[r²SCAN] Ba2MgCd6 (space group P-3m1): volume = 28.7 Å^3/atom
[G0W0 with the Bethe-Salpeter equation (from r2SCAN)] LaAuO3 (space group Pbcm): calculated E_g^opt (G0W0+BSE) = 2.61 eV, lowest direct exciton energy (G0W0+BSE) = 2.61 eV, calculated binding energy of the exciton associated with the optical gap = 1.08 eV
[HSE06] NaGaSi2O6 clinopyroxene: calculated band gap = 6.45 eV
[r²SCAN] SrMgAl (space group Imma): shear modulus = 27 GPa, Young's modulus = 66 GPa
[r2SCAN+U, with HSE06's ε∞] Li5Fe3As2O10 (space group P1): wavenumber of the highest vibrational mode at the Brillouin zone center with TO–LO splitting = 741 cm-1, zero-frequency birefringence = 0.907
[r²SCAN] Co6Si2B (space group P-62m): volume = 10.0 Å^3/atom
[r2SCAN+rVV10] AuTl2Bi (space group Cmcm): volume = 27.0 Å^3/atom
[PBEsol, with the gap widened to HSE06's] HgCd2S3 (space group Cc): high-frequency dielectric constant with the band gap corrected to the HSE06 value = 6.2, static dielectric constant ε_0 with a scissor correction to the HSE06 gap = 11.8
[HSE06] CdMnGa4Se8 (space group P-4): calculated band gap = 2.54 eV
[r²SCAN] (123) SrLa5In6 surface (space group Immm): vacuum work function = 3.27 eV
[Boltzmann equation in r2SCAN] K2SiN2 (space group Ibam): relative coherence contribution to the lattice thermal conductivity at 300 K (BTE, r2SCAN) = 4.33 %, highest-to-lowest directional ratio of lattice thermal conductivity κ_l at 300 K obtained by solving the BTE with r2SCAN force constants = 15.06, worst-direction phonon thermal conductivity k_ph at 300 K (Boltzmann transport, r2SCAN) = 1.21 W m⁻¹ K⁻¹, average phonon linewidth-to-frequency ratio at 300 K from the Boltzmann transport equation with r2SCAN = 3.23 %, average lattice thermal conductivity at 300 K (r2SCAN) = 6.98 W m⁻¹ K⁻¹
[r²SCAN] Y12Ni6In (space group Im-3) (remark: the magnetic order is undecided): site magnetic moment (max.) = 0.09 μ_B, magnetization = 0.05 T, magnitude of the spin polarisation P at the Fermi energy = 6 %
[r2SCAN+rVV10] Ag2HgGeSe4 (space group I-42m): volume = 26.2 Å^3/atom
[HSEsol] Ga4SnS8 (space group R3m) (remark: without LO-TO splitting): top zone-centre optical mode = 378 cm-1
[r²SCAN] (121) YNi2Ga5 surface (space group Immm), NM calculation: specific surface energy = 1.17 J m⁻²
[HSEsol, of the electrons alone, at long wavelengths] CdInSbTe (space group R3m): birefringence Δn = 0.104, real part of the refractive index = 3.189
[r²SCAN] CaVF5 (space group C2/c): magnetic moment per atom = 0.00 μB per atom
[r²SCAN] (111) Zr3Zn3C surface (space group Fd-3m): specific surface energy = 1.84 J m⁻²
[r2SCAN+rVV10] SrIn2As2 (space group P63/mmc) (remark: without scattering by electrons): a-axis lattice thermal conductivity at 300 K (r2SCAN, phonon BTE) = 5.96 W m⁻¹ K⁻¹, phonon thermal conductivity along b at 300 K from r²SCAN Boltzmann transport calculations = 5.96 W m⁻¹ K⁻¹, lattice contribution to the c-axis thermal conductivity at 300 K from Boltzmann transport theory at the r2SCAN level = 4.38 W m⁻¹ K⁻¹, lattice contribution to the thermal conductivity at 300 K (directional average, single isotope per element, r2SCAN + BTE) = 5.44 W m⁻¹ K⁻¹, largest eigenvalue of κ_lat (r2SCAN, phonon BTE, T = 300 K) = 5.96 W m⁻¹ K⁻¹
[r²SCAN] LaCo2B2 (space group I4/mmm): magnetic moment per atom = 0.00 μB per atom
[r²SCAN] ordered Sn0.25Si0.75 (space group P-4m2): shear modulus = 53 GPa, Young's modulus = 129 GPa
[r²SCAN] Zr3Ta2C5 (space group R-3m): r2SCAN superconducting gap anisotropy on the Fermi surface = 27 %, r2SCAN superconducting coherence length in the clean limit = 172 nm, London magnetic penetration depth of the defect-free crystal from r2SCAN = 48 nm, twice the first moment of the Eliashberg function α²F(ω) in r2SCAN = 1197 meV², logarithmic average phonon frequency ω_log in r2SCAN = 30.4 meV
[r²SCAN] (31-2) Gd3BiO3 surface (space group C2/m): specific surface energy = 0.73 J m⁻²
[the Bethe-Salpeter equation for an X-ray absorption spectrum (on r2SCAN's bands)] Ta3O7F (space group Cmmm) (remark: at one of O's 3 sites): X-ray absorption cross section at the first maximum of the oxygen K edge from the Bethe–Salpeter equation = 1.17 Mb